DFT results

r²SCAN+rVV10//rev-vdW-DF2 gives the reaction Al(C2H5)3I* + TiI3* → Al(C2H5)2I* + Ti(C2H5)I3* on the Al-terminated Al3Ti(110) surface (remark: this method puts whole depositions too far uphill; may include the slab's own magnetism) a reaction energy with each species adsorbed separately of -0.39 eV.

rev-vdW-DF2 predicts that the reaction H2* → 2 H* on Ru(0001) precovered with 1.3 chd per nm² (1.59 nm² cell, chd: 1,3-cyclohexadiene) (remark: not checked against measurements; the search may have missed a lower arrangement of the layer) has a reaction energy with each species adsorbed separately of -0.73 eV.

HSE06-D3(BJ)//r²SCAN+rVV10 predicts that the reaction O-H* + Hf(MeCp)2Me2 → O-Hf(MeCp)Me2* + MeCpH (Hf(MeCp)2Me2 = dimethylbis(methylcyclopentadienyl)hafnium) at a full inhibitor layer of butanethiol (bound by BuSH + OH* → C4H9S* + H2O; 3.3 per nm²), less one molecule per cell, on amorphous HfO2 with 6.7 OH per nm² (1.19 nm² cell) (remark: not checked against measurements; one patch of a glass that a learned potential made; the separated products may be too high) has a ΔE, separated reactants → separated products of -0.53 eV.

rev-vdW-DF2 gives cleavage of fluorine from surface-bound SiHF3, with SiHF2 and F both staying adsorbed, on C54-TiSi2(111) terminated by silicon (remark: not checked against measurements; a pose with a barely broken bond is lower) a reaction energy with each species adsorbed separately of 0.08 eV.

rev-vdW-DF2 predicts that Rh(C2H5)Cl2(a) → RhCl2(a) + C2H5(a) on the rhodium (111) surface (remark: this method puts whole depositions too far uphill) has a reaction energy with each species adsorbed separately of -0.04 eV.

r²SCAN+rVV10 gives the etch step (*O)2SiF2 + ClF3(g) → (*O)SiF3 + *OClF2 (ClF3 breaking the Si-O back bond; once the site has reacted with 1 HF) on α-cristobalite SiO2(101) with 4.9 F per nm² (1.63 nm² cell) (remark: not checked against measurements; other bonds change too) a relative energy of the product (separated reactants = 0) of -0.37 eV.

r²SCAN+rVV10 predicts that the reaction Ru(tmm)(CO)3 → Ru(tmm)(CO)2* + CO* (Ru(tmm)(CO)3 = tricarbonyl(trimethylenemethane)ruthenium) at a full inhibitor layer of acetylacetone (enol) (bound by Hacac → C5H7O2* + ½ H2; 2.7 per nm²), less one molecule per cell, on pristine Co(0001) (1.47 nm² cell) (remark: not checked against measurements) has an adsorbed-product state energy with respect to the isolated reactants of -1.87 eV.

r²SCAN+rVV10//rev-vdW-DF2 predicts that SiI3(ads) → SiI2(ads) + I(ads) on the Cu(111) surface (remark: not checked against measurements) has a reaction energy with each species adsorbed separately of -0.58 eV.

RPBE//rev-vdW-DF2 gives the elementary step NH2N* → NHN* + H* at the N/Ti-terminated (100) surface of TiN (remark: not checked against measurements) a reaction energy with each species adsorbed separately of 0.26 eV.

r²SCAN+rVV10 predicts that the etch step *IrBr + *Br → IrBr2(g) (the Ir is an adatom, and takes Br from the terrace) on Ir(111) with its terrace covered by 3.9 Br per nm² (1.02 nm² cell) (remark: not checked against measurements) has a ΔEr for forming the adsorbed products, before they desorb of -0.10 eV.

r²SCAN+rVV10//rev-vdW-DF2 gives the reaction SiH3CH3* → CH3* + SiH3* on Si-terminated NiSi2(111) (remark: not checked against measurements) a reaction energy with each species adsorbed separately of -1.09 eV.

r²SCAN+rVV10 predicts that the reaction N-H* + HfCl4 → N-HfCl3* + HCl at a full inhibitor layer of 2,2,6,6-tetramethyl-3,5-heptanedione (enol) (bound by Hthd + NH2* → C11H19O2* + NH3; 1.7 per nm²) on amorphous Si3N4 with 4.3 NH2 and 4.3 NH per nm² (1.16 nm² cell) (remark: not checked against measurements; its edge-sharing tetrahedra may be unusually reactive; one patch of a glass that a learned potential made; the slab has a lower form) has a ΔE, separated reactants → separated products of 1.10 eV.

r²SCAN+rVV10//rev-vdW-DF2 predicts that splitting of chemisorbed SiFI3 into adsorbed SiI3 and a fluorine adatom on Si-terminated MoSi2(112) with the tetragonal structure (remark: not checked against measurements; an adsorbate has partly split) has a reaction energy with each species adsorbed separately of -0.52 eV.

RPBE//r²SCAN+rVV10 gives the etch step (*C)3SiH + OH(g) → (*C)3Si• + H2O(g) (OH• taking H) on (0001)-oriented 4H-SiC in which every outermost silicon atom carries one hydrogen atom (0.98 nm² cell) (remark: not checked against measurements; on the hexagonally stacked one of this polytype's two terraces) an E(separated products) − E(separated reactants) of -1.47 eV, a final-state energy relative to the separated reactants (products still adsorbed) of -1.46 eV and an energy required to desorb the volatile reaction product of -0.01 eV.

r²SCAN+rVV10 gives the reaction Si-C + H2O → Si-OH + H-C of one molecule with one Si-C bond in amorphous Si42C10O64 cell representing H-free SiOC with 9 at.% C (lowest found in a search over such bonds) (remark: this method missed its lab check on reaction energies; the glass is a bond-switching model) a net reaction energy E_rxn (reference: molecule in vacuum and empty glass matrix, negative values favorable) of -2.11 eV.

optB88-vdW//rev-vdW-DF2 gives the reaction MoH2* + H* → MoH* + H2* on Mo(110) (remark: this method puts whole depositions too far uphill) a reaction energy with each species adsorbed separately of 1.04 eV.